First-principles data

- NbAu₄, film with its surfaces parallel to the (0001) planes, film thickness ~12 Å, {111}-oriented with respect to the parent cubic axes, Ni in place of the outermost Au: WC average DOS within approximately ±0.2 eV of the Fermi level 1.706 states/eV per atom, electron spin polarization in an energy window around E_F -64.10 %, largest local magnetic moment (spin contribution) 0.654 μB
- GaAlBAs₂P [C2]: WC calculated VBM–CBM gap 0.49 eV
- W₂GeSi₃ [Immm]: HSE06 (remark: doubtful: it includes the strain energy of another functional's geometry) ΔH_f -0.24 eV atom⁻¹
- NaO [P63/mmc], neutral Cu interstitial, 32-atom cell: r²SCAN total magnetic moment per cell 1 μB, largest local magnetic moment (spin contribution) 0.278 μB
- YGa₄ [Imma]: GGA-PBEsol compression modulus 76 GPa
- Sc₂SnO₂ [I4/mmm], (100) facet, 7.1 Å thick film: HSE06 (remark: doubtful) WF 3.11 eV
- LaBiO4 [P21/c]: HSE06 calculated energy separation between the highest filled and lowest empty states 2.400 eV
- Zr2PdAu [P4/mmm], Cu substituting for Au, 1 in 8: HSE06 average DOS within approximately ±0.4 eV of the Fermi level 0.839 states/eV per atom
- Mg₄FeRh₅ [P4/mmm], (101) facet, 12.0 Å thick film: r²SCAN WF 3.73 eV
- copper indium telluride [I4̄2d], Pt at the In position, 1 in every 8 substituted: HSE06 calculated width of the largest electronic gap close to E_F 0.515 eV, calculated energy separation between the highest filled and lowest empty states 0.000 eV; vs experimental value: CuInTe2 (chalcopyrite, I-42d): band gap 0.97 eV (single crystal, 1.1e+17 carriers per cm³, 300 K, n-type, annealed in In, optical absorption)
- IrAu2Zn5 [I4/mmm], (100) surface, 8.0 Å film: GGA-PBEsol (remark: doubtful: the cells may differ in a second way, such as a distortion that only some of them made, so their differences needn't come from the stated change) surface energy 1.25 J m-2
- Cu3Au-type PtCu₃, Lu at the Pt position, 1 in every 8 substituted: PET-OMat-S (machine-learned potential) substitutional energy 0.24 eV
- Ti₂CoNi₂Si₄ [P3̄m1], neutral Si-on-Ni antisite, 36 atoms per supercell: LDA average DOS within approximately ±0.4 eV of the Fermi level 0.385 states/eV per atom
- Co4Pt4Ni5Rh [Pm]: SevenNet-l3i5 (machine-learned potential) ΔH_f 0.06 eV atom⁻¹
- LaRuGe [P4/nmm]: CHGNet 0.3.0 (machine-learned potential) mean atomic volume 22.1 Å³ per atom
- Al₇P₅As₂ [R3m], neutral Al self-interstitial, relative to the pure elements, supercell of 56 atoms: MS0 (remark: doubtful: it includes the strain energy of another functional's geometry) ΔE_f 4.70 eV
- AuSb [Pnma]: SevenNet-l3i5 (machine-learned potential) ΔH_f -0.05 eV atom⁻¹
- WNiP [P-62m]: LDA average DOS within approximately ±0.4 eV of the Fermi level 0.593 states/eV per atom
- YRuRhSn [F4̄3m]: HSE06 (remark: doubtful: it includes the strain energy of another functional's geometry) ΔH_f -0.84 eV atom⁻¹
- RbLiWO₄ [I4̄], (100) facet, 5.8 Å thick film: GGA-PBEsol VBM depth below vacuum 6.55 eV
- ZrCoPt₂ [I4/mmm]: EAM (force field) mean atomic volume 15.7 Å³ per atom
- SrRuSb₂ [P4/nmm], (100) facet, 6.5 Å thick film: r²SCAN average nearest-neighbor distance 2.891 Å, film thickness (nucleus to nucleus) 5.072 Å, shortest interatomic distance 2.578 Å
- Ru₂PtAl₃, film with its surfaces parallel to the (101) planes, film thickness ~11 Å, {310}-oriented with respect to the parent cubic axes, Si in place of the outermost Al: HSE06 WF 4.29 eV
- Zr₄Au₃In [P4/mmm], neutral Au self-interstitial, 32 atoms per supercell: r²SCAN average DOS within approximately ±0.4 eV of the Fermi level 0.855 states/eV per atom